DFT results

At the r2SCAN meta-GGA level, a neutral V_Y center in YFe2Ge2 (I4/mmm) (Y-rich) shows a defect formation energy of 4.26 eV.